First-principles data

## melilite-type Ba$_{2}$CuGe$_{2}$O$_{7}$
r2SCAN meta-GGA results
V$_{zz}$(Ba): -13.3 ×10²¹ V/m²
Ba-site field-gradient asymmetry parameter: 0.25
Ba quadrupolar coupling constant C$_{Q}$ (absolute value): 75.9 MHz
max. NQR freq. (Ba): 38.4 MHz
V$_{zz}$(Cu): -17.7 ×10²¹ V/m²
Cu-site field-gradient asymmetry parameter: 0.00